[r2SCAN+rVV10] Th2IrI2 in C2/m, no. 12: calculated energy gap = 0.00 eV
[HSE06] Cu(BF4)2 in C2/m, no. 12: calculated energy gap = 4.63 eV
[HSE06] Cs2Cu2MgBr6 in C2/m, no. 12: calculated energy gap = 2.78 eV
[GW (G₀W₀@r2SCAN)] VS3 in P21/m, no. 11: calculated energy gap = 0.84 eV
[HSE06] K2HfSnTe4 in P2/m: calculated energy gap = 0.37 eV
[HSE06] CoRhSi in P4/nmm, no. 129: calculated energy gap = 0.00 eV
[r2SCAN+rVV10] Tl2CuCrSe4 in C2/c, no. 15: calculated energy gap = 0.00 eV
[HSE06] C10H16N8O3 in I41: calculated energy gap = 4.16 eV
[HSE06] NaAu2PSe4 in I222, no. 23: calculated energy gap = 1.62 eV
[r2SCAN] Y3Ni7B2 in P63/mmc, no. 194: calculated energy gap = 0.00 eV
[r2SCAN] ZrMo3B2C2 in Amm2, no. 38: calculated energy gap = 0.00 eV
[HSE06] Cr3B7O13F in F-43c, no. 219: calculated energy gap = 4.83 eV
[HSE06] Cs2SnBr5F in I4mm, no. 107: calculated energy gap = 2.82 eV
[r2SCAN+rVV10] Sr5Sn2Te2 in Cmce, no. 64: calculated energy gap = 1.06 eV
[HSE06] HfCo2SiC in Cmcm: calculated energy gap = 0.00 eV
[r2SCAN] Zr2PtIn in P4/mmm, no. 123: calculated energy gap = 0.00 eV
[HSE06] KTlWS4 in P21/m: calculated energy gap = 2.63 eV
[HSE06] KNa2NpO4 in Fmmm, no. 69: calculated energy gap = 3.31 eV
[HSE06] Sr2AcPaSb4 in P2/m, no. 10: calculated energy gap = 0.49 eV
[HSE06] Sr3P2F in C2/c, no. 15: calculated energy gap = 2.08 eV
[r2SCAN+rVV10] Ti7Te12 in P-1, no. 2: calculated energy gap = 0.00 eV
[HSE06] C16H14O2 in P21, no. 4: calculated energy gap = 3.88 eV
[HSE06] La8Cu3O16 in P1, no. 1: calculated energy gap = 1.17 eV
[HSE06] LiTbCu2P2 in P-3m1 (remark: 4f levels left out): calculated energy gap = 0.00 eV